Task: estimate the PBEsol result for the (0 0 1) surface plane of orthorhombic Fe$_{5}$Ni$_{6}$Ge (Immm) (d$_{slab}$ = 15.7 Å).
Answer: density of electronic states g(E) within roughly 0.2 eV on either side of the Fermi level 0.806 states/eV per atom and largest local spin magnetic moment μ$_{spin}$ 2.975 μ_B

Task: estimate the PBEsol result for a neutral Al vacancy in Ca2Rh3Al (R-3m) (24-atom cell, from the pure elements).
Answer: formation enthalpy 3.24 eV

Q: What does r2SCAN give for Ni substituting for W in tetragonal WO3 (P4/ncc) (12.5% Ni) (remark: doubtful: the cells may differ in a second way, such as a distortion that only some of them made, so their differences needn't come from the stated change)?
A: The largest local spin magnetic moment μ$_{spin}$ is 0.887 μ_B.

Task: estimate the HSE06 result for a neutral In vacancy (site 3 of 5) in In5Ga2P3As4 (Cm) (42-atom cell).
Answer: calculated energy gap between occupied and unoccupied states 0.000 eV, total spin moment per cell 1 μ_B and largest local spin magnetic moment μ$_{spin}$ 0.116 μ_B

Q: What does HISS give for the (001) surface of Ti3B3N (Cmcm) (7.5 Å film) (remark: doubtful: it includes the strain energy of another functional's geometry)?
A: The surface energy per unit area is 3.65 J/m2.

Q: What does vdW-DF2 give for a neutral vacancy on the selenium sublattice (site 1 of 2) in orthorhombic Cu$_{2}$FeSiSe$_{4}$ (Fmm2) (periodic cell with 32 atoms)?
A: The total spin moment per cell is 0.000 μ_B and the largest local spin magnetic moment μ$_{spin}$ is 3.023 μ_B.

Q: What does HSE06 give for LaCo3CuC (P6/mmm)?
A: The density of electronic states g(E) within roughly 0.4 eV on either side of the Fermi level is 0.351 states/eV per atom.

Q: What does HSE06 give for sodium on the tin site in tetragonal Sn$_{2}$TiO$_{4}$ (P4$_{2}$/mbc) (substituted fraction x = 1/8)?
A: The energy of substitution is -0.27 eV.

Q: What does optB88-vdW give for a neutral Zr-on-Mn antisite in MnZrO3 (R3c) (40-atom cell)?
A: The total spin moment per cell is 3 μ_B and the largest local spin magnetic moment μ$_{spin}$ is 4.402 μ_B.

Q: What does N12-SX give for the (0 0 1) surface plane of tetragonal Mg$_{4}$VO$_{5}$ (I4/m) (d$_{slab}$ = 6.4 Å) (remark: not the ground state)?
A: The largest local spin magnetic moment μ$_{spin}$ is 2.621 μ_B.

Q: What does PBEsol give for a neutral vacancy on the rhodium sublattice in tetragonal LaRh$_{2}$CoB (P4/mmm) (periodic cell with 30 atoms)?
A: The mean radial displacement of the defect's first coordination shell (positive outward) is -0.134 angstrom and the maximum change in position of a host atom is 0.183 angstrom.

Q: What does PET-OMAD-S+D3(BJ) (machine-learned potential) give for the (1 0 0) surface plane of tetragonal Al$_{2}$BP$_{2}$As (I$\bar{4}$m2) (d$_{slab}$ = 9.1 Å)?
A: The surface energy per unit area is 1.15 J/m2.

Q: What does r2SCAN+D3(BJ) give for a two-dimensional (2D) nanosheet of monoclinic HfPt$_{4}$S$_{4}$Se$_{6}$ (Cm) (layer count 2)?
A: The mean nearest-neighbour distance is 2.453 angstrom, the vertical height h between the lowest and highest atoms is 9.093 angstrom and the mean layer spacing is 5.684 angstrom.

Task: estimate the r2SCAN result for hexagonal YRh$_{3}$Sn$_{2}$ (P6mm).
Answer: a-axis length 5.681 angstrom and unit-cell edge length c 4.217 angstrom

Task: estimate the PBEsol result for the (1 0 0) surface plane of tetragonal SrPd$_{2}$Au$_{4}$ (I4/mmm) (d$_{slab}$ = 10.4 Å).
Answer: vacuum work function 4.72 eV

Task: estimate the LDA result for tetragonal YSc$_{2}$InN (P4/mmm).
Answer: density of electronic states g(E) within roughly 0.4 eV on either side of the Fermi level 0.485 states/eV per atom